First-principles data

Mg$_{6}$S$_{5}$Te (C2, No. 5) by r2SCAN → cell volume per atom 24 Å³/atom
CoSCl (C2/m, No. 12) by rVV10 → cell volume per atom 18 Å³/atom
RbMg$_{4}$Bi$_{3}$ (P4/mmm, No. 123) by SevenNet-l3i5 (machine-learned potential) → bulk modulus B 18 GPa
Y$_{3}$Ta$_{2}$N$_{5}$O$_{2}$ (I4/mmm, No. 139), pressurized to 15 GPa by PBEsol (remark: doubtful: the gap is so narrow that the bands may be inverted) → average electron effective mass 0.08 m_0
Cr$_{2}$FeGaN (P4/mmm, No. 123) by MACE-MPA-0 (machine-learned potential) → bulk modulus B 159 GPa
Mo$_{4}$Te$_{7}$Se (Cm, No. 8), (100)-plane biaxial strain: -3.6%, cell clamped out of plane by r2SCAN+rVV10 (remark: doubtful) → average electron effective mass 0.42 m_0
K$_{2}$InSbI$_{6}$ (R3, No. 146) by PET-OMAD-S (machine-learned potential) → E$_{f}$ -0.9 eV/atom
Bi4S3Te3 (Cm), +1.5% biaxial strain in the (0001) plane by LDA → orientationally averaged effective hole mass (harmonic average) 0.327 m_0
Al4GaAs5 (I-4) by PET-MAD-S 1.6 (machine-learned potential) → shear modulus (VRH average) 39.85 GPa, Young's modulus E in the Hill approximation 99.81 GPa, Poisson's ratio from the Hill-averaged bulk and shear moduli 0.252, Vickers hardness predicted by an empirical model 6.018 GPa, polycrystalline P-wave velocity 5.481 km s⁻¹, isotropic aggregate V$_{S}$ 3.155 km s⁻¹
LiLa2FeO6 (R-3), +0.75% uniaxial strain along [0001] by LDA+U (remark: not the ground state) → largest local spin magnetic moment μ$_{spin}$ 2.523 μB, total energy per atom referenced to zero strain 0.435 meV/atom, uniaxial stress (tension positive) 1.739 GPa
Ru$_{7}$Al (Fm-3m, No. 225), under +2.25% shear between [110] and [001] by N12 (remark: doubtful) → electronic density of states near the Fermi level (within about 0.2 eV) 1.193 states/eV per atom, total energy per atom referenced to zero strain 3.702 meV/atom
Cd$_{2}$SnZnO$_{4}$ (Imm2, No. 44) by HSE06 → calculated VBM–CBM gap 0.9 eV